Sr₂CuWO₆(100) surface (I4/m), 10.7 Å thick layer; HSE06; largest local spin magnetic moment μ_spin: 0.744 Bohr magnetons